DFT results

r²SCAN's bands fitted to HSE06's (with spin-orbit coupling) gives BiPdSbO6 (P312) a band-gap energy of the bands employed, from HSE06 with spin-orbit coupling (SOC) of 1.61 eV.

anisotropic Eliashberg theory in r²SCAN predicts that YMoN2 (Pnma) has a superconducting transition temperature from anisotropic Eliashberg theory with the r2SCAN functional of 0.0 K.

Boltzmann equation in r²SCAN gives Cd2ZnS3 (Imm2) a relative coherence contribution to the lattice thermal conductivity at 300 K (BTE, r2SCAN) of 0.79 %, a max/min LTC anisotropy at 300 K (DFT-r2SCAN + BTE) of 1.18, a r2SCAN BTE phonon thermal conductivity κph in the direction of poorest heat conduction at 300 K of 9.36 W m-1 K-1, a mean phonon Γ/ω (r2SCAN, 300 K) of 1.0 % and a BTE-calculated mean phonon thermal conductivity κph at 300 K using the r²SCAN functional of 10.16 W m-1 K-1.

r²SCAN, from the optical spectrum predicts that La2ZnBi4 (P-4m2) has a free-carrier plasma frequency ωp of 4.67 eV.

r2SCAN meta-GGA predicts that the (105) facet of ThRu2Si2 (I4/mmm) has a surface energy of 1.9 J/m2.

Meep, on r²SCAN with the gap of VASP's r²SCAN+rVV10 predicts that Ca2Bi (I4/mmm) (gap: own) has a mask's best-focus shift between two pitches of 13.3 nm and an image contrast of the mask's dense lines of 93.5 %.

r2SCAN meta-GGA gives NiIrB (Fdd2) (remark: the magnetic order is undecided) a total magnetic moment per atom of 0.1 Bohr magnetons per atom.

r²SCAN+rVV10 gives KNdGeS4 (P2_1) a bulk modulus B0 of 27 GPa.

Experimentally, NdSBr (P21/c) has a density of 5.1 g/cm³ (monoclinic, X-ray density). r²SCAN+rVV10 predicts that NdSBr (P21/c) has a mass per unit volume of 5.06 g cm⁻³ and an energy relative to the most stable decomposition products of -4 meV atom⁻¹.

r2SCAN meta-GGA gives TbFeAl (Amm2) an E_form of -0.3 eV/atom.

r²SCAN, with independent particles gives Y2B4C (Immm) a film k at 365 nm of 1.69 and a film n at 365 nm of 2.36.

DD-RSH-CAM with spin-orbit coupling gives CaLa2Te4 (I-42d) a calculated VBM–CBM gap of 1.5 eV.

r²SCAN+U gives barium monoferrite (Cmc2_1) a bulk modulus B0 of 73 GPa.

HSE06 hybrid DFT predicts that Mg3WO6 (R-3) has a maximum phonon frequency ω_max at Γ (HSE06, no NAC) of 878 cm-1, a maximum IR mode intensity calculated with HSE06 of 2192 km/mol per formula unit, a HSE06 total integrated infrared absorption intensity per unit volume of 88.99 km/mol per Å³ and a fraction of the total IR intensity in the strongest line (HSE06) of 23 %.

r2SCAN meta-GGA gives the (112) facet of Na3CuO2 (Ibam) a valence band maximum below the vacuum level of 2.5 eV.

Boltzmann equation in r²SCAN predicts that Pb2SnO4 (P42/mbc) has a relative coherence contribution to the lattice thermal conductivity at 300 K (BTE, r2SCAN) of 10.66 %, a ratio of the largest to the smallest principal lattice thermal conductivity at 300 K calculated with r2SCAN of 1.77, a r2SCAN phonon thermal conductivity κph in the direction of poorest heat conduction at 300 K of 2.47 W m-1 K-1, a mean phonon Γ/ω (r2SCAN, 300 K) of 2.4 % and a BTE-calculated mean phonon thermal conductivity κph at 300 K using the r²SCAN functional of 3.11 W m-1 K-1.